{"formula": "orthorhombic TiGaSi", "sg": "Cmcm, orthorhombic", "case": "+1.6% strain along [010], no Poisson relaxation", "xc": "rVV10", "electronic DOS in a window of about ±0.2 eV centered on the Fermi energy [states/eV per atom]": 0.537}
{"formula": "tetragonal ZrTaW₂Ge₂", "sg": "P4mm, tetragonal", "xc": "DFT (PBEsol)", "electronic DOS in a window of about ±0.2 eV centered on the Fermi energy [states/eV per atom]": 0.651}
{"formula": "monoclinic ordered Ga₀.₂Al₀.₈As", "sg": "Cm, monoclinic", "xc": "r2SCAN+D4+SOC", "remark": "doubtful", "conduction-band effective mass [mₑ]": 0.33}
{"formula": "tetragonal LiBSiS₄", "sg": "I-4, tetragonal", "xc": "r2SCAN meta-GGA", "E_form [eV per atom]": -0.86}
{"formula": "InAl2P2As", "sg": "I-4m2", "case": "-3% biaxial strain in the (110) plane", "xc": "MACE-MPA-0 (machine-learned potential)", "total energy per atom referenced to zero strain [meV/atom]": 13.07, "avg. in-plane stress (+ = tension) [GPa]": -3.019}
{"formula": "rhombohedral NiPt₃Au₄", "sg": "R-3m, rhombohedral", "xc": "EAM (force field)", "polycrystalline shear modulus in the Voigt-Reuss-Hill approximation [GPa]": 43.04, "VRH-averaged elastic modulus E [GPa]": 120.8, "elastic tensor component C11 [GPa]": 268.0, "elastic tensor component C12 [GPa]": 176.0, "elastic tensor component C13 [GPa]": 173.9, "elastic tensor component C33 [GPa]": 299.9}
{"formula": "monoclinic AuPdIn", "sg": "C2/m, monoclinic", "xc": "DFT-LDA", "electronic DOS in a window of about ±0.2 eV centered on the Fermi energy [states/eV per atom]": 0.377}
{"formula": "tetragonal SrCu₂O₂", "sg": "I4₁/amd, tetragonal", "case": "[001] axis strained uniaxially by +1%", "xc": "DFT (PBEsol)", "volume per atom [A^3/atom]": 14.4}